First-principles data

Crystal	System	Theory	Remark	Thermochemical threshold energy at 0 K [eV]
gas-phase DI channel e⁻ + GeCl3(NCO) → 2e⁻ + GeCl2(NCO)⁺ + Cl	-	PBE0-D3(BJ)//ωB97X-D3(BJ)	not checked against measurements	12.16
gas-phase dissociative electron attachment e⁻ + ZnEtPh → ZnEt + Ph⁻	-	r2SCAN-D4//ωB97X-D3(BJ)	not checked against measurements	2.36
gas-phase dissociative electron attachment e⁻ + SeEtCl → SeCl⁻ + C2H5	-	PBE0-D3(BJ)//ωB97X-D3(BJ)	not checked against measurements	0.20
gas-phase dissociative electron attachment e⁻ + Mo(allyl)(CO) → Mo(CO) + allyl⁻	-	ωB97M-V//ωB97X-D3(BJ)	not checked against measurements; a ground state's spin is unsure	2.45
dissociative ionization of gaseous Ru(CO)2 to Ru(CO)⁺ + CO + 2e⁻ by electron impact	-	ωB97M-V//ωB97X-D3(BJ)	not checked against measurements; unsure, as CCSD(T) disagrees	8.92
Br⁻ production by DEA to gas-phase MoOBr2 with MoOBr as the neutral fragment	-	B2GP-PLYP-D3(BJ)//ωB97X-D3(BJ)	not checked against measurements	0.67
gas-phase DEA channel CH2(SiCl3)2 + e⁻ → SiCl3CH2 + SiCl3⁻	parent molecule: bis(trichlorosilyl)methane	B2GP-PLYP-D3(BJ)//ωB97X-D3(BJ)	not checked against measurements	1.08
the gas-phase dissociative electron attachment e⁻ + CHFI2 → CHFI⁻ + I	-	PBE0-D3(BJ)//ωB97X-D3(BJ)	not checked against measurements	0.65
gas-phase dissociative electron attachment e⁻ + Zn(OH)(iPr-amd) → Zn(iPr-amd) + OH⁻	iPr-amd: N,N'-diisopropylacetamidinato	B2GP-PLYP-D3(BJ)//ωB97X-D3(BJ)	not checked against measurements	2.54
gas-phase DI channel e⁻ + SbBr2 → 2e⁻ + SbBr⁺ + Br	-	ωB97M-V//ωB97X-D3(BJ)	not checked against measurements	10.80
the gas-phase dissociative electron attachment e⁻ + SiEt(OMe)3 → SiEt(OMe)2⁻ + OCH3	-	PBE0-D3(BJ)//ωB97X-D3(BJ)	not checked against measurements	3.88
reaction RhO(OH)2(g) + e⁻ → Rh(OH)2⁻(g) + O(g)	-	CCSD(T)//ωB97X-D3(BJ)	not checked against measurements; some of this molecule's thresholds have a large triples correction	1.94
gas-phase ion-pair formation e⁻ + InMeCl2 → InMeCl⁺ + Cl⁻ + e⁻	-	PBE0-D3(BJ)//ωB97X-D3(BJ)	not checked against measurements	7.30
gas-phase DI channel e⁻ + MoOF3 → 2e⁻ + MoOF2⁺ + F	-	B2GP-PLYP-D3(BJ)//ωB97X-D3(BJ)	not checked against measurements	14.09
the gas-phase dissociative ionization e⁻ + PH2(NCO) → PH(NCO) + H⁺ + 2 e⁻	-	ωB97M-V//ωB97X-D3(BJ)	not checked against measurements	16.69
the gas-phase dissociative electron attachment e⁻ + SiH3(StBu) → SiH2(StBu) + H⁻	-	r2SCAN-D4//ωB97X-D3(BJ)	not checked against measurements	2.89
F⁻ production by DEA to gas-phase LaF3 with LaF2 as the neutral fragment	-	B2GP-PLYP-D3(BJ)//ωB97X-D3(BJ)	not checked against measurements	3.26
the gas-phase dissociative electron attachment e⁻ + SnBr2I → SnBrI + Br⁻	-	ωB97M-V//ωB97X-D3(BJ)	not checked against measurements	-1.76
the gas-phase dissociative electron attachment e⁻ + IrCp(C2H4)(CO) → Ir(C2H4)(CO) + Cp⁻	-	r2SCAN-D4//ωB97X-D3(BJ)	not checked against measurements	2.37
gas-phase dissociative electron attachment e⁻ + TiCp(NMe2) → TiCp⁻ + NMe2	-	PBE0-D3(BJ)//ωB97X-D3(BJ)	not checked against measurements; a ground state's spin is unsure	3.24
gas-phase dissociative electron attachment e⁻ + Nb(OEt)2 → Nb(OEt) + OEt⁻	-	r2SCAN-D4//ωB97X-D3(BJ)	not checked against measurements	3.41
gas-phase DI channel e⁻ + GaHF → 2e⁻ + GaH⁺ + F	-	ωB97M-V//ωB97X-D3(BJ)	not checked against measurements	12.40
gas-phase dissociative electron attachment e⁻ + Sn(OH)(dmap) → Sn(dmap) + OH⁻	dmap: 1-dimethylamino-2-propoxo	PBE0-D3(BJ)//ωB97X-D3(BJ)	not checked against measurements	2.40
H⁺ fragment ion production via e⁻ + HfHCl2 → HfCl2 + H⁺ + 2e⁻ in the gas phase	-	B2GP-PLYP-D3(BJ)//ωB97X-D3(BJ)	not checked against measurements; spin-contaminated	16.55